Computed values

formula; space group; system; theory; remark; result
MgAl2O4 (magnesium aluminate); Fd-3m; cleavage along the (311) plane, spinel structure, a cut that shares one atomic plane's atoms between the two sides, with O outermost on both sides; r²SCAN; "may depend on the slab's thickness; this cut was chosen for its relaxed work, and a flat one may break fewer bonds"; largest magnetic moment on any atom after complete rigid separation 0.32 μ_B
RuAl (ruthenium aluminide); Pm-3m; unsupported (110) film with a thickness of 2.95 nm, made, slab of 14 atomic layers, ordered O adlayer (7.9 atoms/nm²) on the top surface; RPBE on rescaled r2SCAN geometries; functionals differ widely on its moments; highest atom-resolved magnetic moment 0.00 μ_B
CoSi (cobalt monosilicide); P213; free-standing [100] nanowire (d = 1.21 nm), 48 atoms per unit cell, composition Co24Si24; RPBE on rescaled r2SCAN geometries; functionals differ widely on its moments; "highest atom-resolved magnetic moment 0.81 μ_B; lowest signed atom-resolved magnetic moment (positive along the largest moment) -0.76 μ_B; signed sum of atomic magnetic moments in the 48-atom cell 1.43 μ_B"
MoSi2 (molybdenum disilicide); I4/mmm; free-standing [110] nanowire (d = 1.26 nm), 42 atoms per unit cell, composition Mo14Si28; RPBE on rescaled r2SCAN geometries; "functionals differ widely on its moments; its moments gain little, and may vanish with more k-points"; "highest atom-resolved magnetic moment 0.60 μ_B; lowest signed atom-resolved magnetic moment (positive along the largest moment) -0.02 μ_B; signed sum of atomic magnetic moments in the 42-atom cell 1.52 μ_B"
WC (tungsten carbide); P-6m2; unsupported (10-10) film with a thickness of 1.26 nm, made, C-terminated upper face, dissimilar lower face, 10 atomic layers; r²SCAN; "magnetic here, unlike the bulk, perhaps spuriously; functionals differ widely on its moments; another spin state competes"; "highest atom-resolved magnetic moment 0.20 μ_B; lowest signed atom-resolved magnetic moment (positive along the largest moment) -0.04 μ_B; signed sum of atomic magnetic moments in the 10-atom cell 0.21 μ_B"
Co (cobalt); Fm-3m; unsupported (100) film with a thickness of 1.73 nm, made, 10 monolayers; PBEsol; -; "highest atom-resolved magnetic moment 1.81 μ_B; lowest signed atom-resolved magnetic moment (positive along the largest moment) 1.59 μ_B; signed sum of atomic magnetic moments in the 10-atom cell 16.48 μ_B"
Rh; Fm-3m; free-standing 1.1 nm thick (111) film, 5 atomic layers, with 8 H atoms/nm² adsorbed in an ordered layer on the top face; RPBE on rescaled r2SCAN geometries; functionals differ widely on its moments; highest atom-resolved magnetic moment 0.00 μ_B
ZrN (zirconium nitride); Fm-3m; free-standing [111] nanowire (d = 0.44 nm), 10 atoms per unit cell, composition Zr5N5; RPBE on rescaled r2SCAN geometries; -; "highest atom-resolved magnetic moment 0.15 μ_B; lowest signed atom-resolved magnetic moment (positive along the largest moment) -0.03 μ_B; signed sum of atomic magnetic moments in the 10-atom cell 0.51 μ_B"
TiN (titanium nitride); Fm-3m; unsupported (111) film with a thickness of 0.61 nm, made, 5-layer slab, Ti-terminated on both sides; RPBE on rescaled r2SCAN geometries; -; "highest atom-resolved magnetic moment 0.75 μ_B; lowest signed atom-resolved magnetic moment (positive along the largest moment) -0.08 μ_B; signed sum of atomic magnetic moments in the 5-atom cell 1.40 μ_B"
Os; P63/mmc; free-standing 0.44 nm diameter [2-1-10] nanowire, 3 atoms per repeat; RPBE on rescaled r2SCAN geometries; -; "highest atom-resolved magnetic moment 0.57 μ_B; lowest signed atom-resolved magnetic moment (positive along the largest moment) 0.55 μ_B; signed sum of atomic magnetic moments in the 3-atom cell 1.67 μ_B"
IrAl; Pm-3m; free-standing [100] nanowire (d = 0.48 nm), 4 atoms per unit cell, composition Al2Ir2; RPBE on rescaled r2SCAN geometries; -; "highest atom-resolved magnetic moment 0.45 μ_B; lowest signed atom-resolved magnetic moment (positive along the largest moment) -0.01 μ_B; signed sum of atomic magnetic moments in the 4-atom cell 0.88 μ_B"
Ru (ruthenium); P63/mmc; unsupported (11-20) film with a thickness of 0.68 nm, made, 5 monolayers; r²SCAN; "magnetic here, unlike the bulk, perhaps spuriously; functionals differ widely on its moments"; "highest atom-resolved magnetic moment 1.02 μ_B; lowest signed atom-resolved magnetic moment (positive along the largest moment) 0.04 μ_B; signed sum of atomic magnetic moments in the 10-atom cell 4.36 μ_B"